Q: What does optB88-vdW give for ZrSSe (P3m1, no. 156)?
A: The bulk modulus is 37 GPa.

Q: What does rev-vdW-DF2 give for PBr3 (P63) (-1% biaxial strain in the (0001) plane)?
A: The volume is 32.0 Å³/atom.

Task: estimate the DFT-PBEsol result for hafnium zirconium nitride (HfZr7N8) (C2/m, no. 12) ((001) plane strained biaxially by -2.25%, remaining dimensions unchanged).
Answer: mean distance to the nearest neighbour 2.225 Å, shortest distance from Zr to its first shell of neighbours 2.237 Å and longest distance from Zr to its first shell of neighbours 2.263 Å

Q: What does HSE06@PBE give for potassium mercury oxide (K2HgO2) (I4/mmm, no. 139)?
A: The calculated smallest direct gap is 3.872 eV.

Task: estimate the PBE+U result for magnesium vanadium iron oxide (MgVFeO4) (Cmcm, no. 63).
Answer: formation energy -2.30 eV/atom

Q: What does DFT-PBE give for indium gallium aluminum arsenide (InGaAl8As10) (Cm, no. 8) ((100) plane strained biaxially by -2%)?
A: The calculated smallest direct gap is 1.130 eV.

Q: What does DFT-PBE give for LaTiNSe2 (I212121, no. 24)?
A: The formation energy is -1.41 eV/atom.

Q: What does GFN1-xTB (tight binding) give for tin germanide (SnGe7) (Cm, no. 8) ((001) plane strained biaxially by +1%)?
A: The energy relative to the unstrained cell is 1.729 meV/atom and the mean in-plane stress, positive in tension is 1.064 GPa.

Task: estimate the DFT-PBE result for SnSi (F-43m) (Pmm2 order with 100% unlike pairs).
Answer: volume 27.9 Å³/atom

Q: What does DFT-r2SCAN give for La5Pb3 intermetallic (P63/mcm, no. 193)?
A: The volume is 35.5 Å³/atom.

Task: estimate the DFT-PBEsol result for MoFeCuIn intermetallic (P4mm, no. 99).
Answer: volume 14.6 Å³/atom

Task: estimate the PET-OMAD-S (machine-learned potential) result for scandium monoarsenide (ScAs) (Fm-3m, no. 225) (using the ScSb cell parameters).
Answer: longitudinal speed of sound in a polycrystal 4.393 km/s, transverse speed of sound in a polycrystal 2.775 km/s and elastic Debye temperature 313.3 K

Task: estimate the DFT-PBEsol result for Cu2O (Pn-3m).
Answer: shear modulus (Hill average) 5.62 GPa, Young's modulus (Hill average) 16.63 GPa, elastic constant C11 140.0 GPa, elastic constant C12 125.0 GPa and elastic constant C44 4.64 GPa
When it is measured, the shear modulus is 10.3 GPa (Cu2O type, 293 K, Hill average from single-crystal elastic constants, ultrasonic pulse), the Young's modulus is 30.12 GPa (cuprite, 293 K), the C11 is 126.1 GPa (cuprite, 293 K), the C12 is 100.3 GPa (pulse-echo) and the C44 is 12.1 GPa (pulse-echo).

Q: What does MACE-MPA-0+D3(BJ) (machine-learned potential) give for LaBiAl2O6 (R32) (+1.12% shear strain between [1-100] and [0001]) (remark: doubtful: the cells may differ in a second way, such as a distortion that only some of them made, so their differences needn't come from the stated change)?
A: The energy relative to the unstrained cell is -1.530 meV/atom and the shear stress is 0.383 GPa.

Task: estimate the DFT-r2SCAN result for L10 MnGa (9 GPa).
Answer: density of states within about 0.2 eV of the Fermi level 0.388 states/eV per atom, mean Fermi velocity 6.350 10⁵ m/s, spin polarisation near the Fermi level -29.19 % and largest spin moment on one atom 2.837 μB

Q: What does HSE06@PBE give for a sheet of Sn4SeS7?
A: The calculated smallest direct gap is 2.212 eV.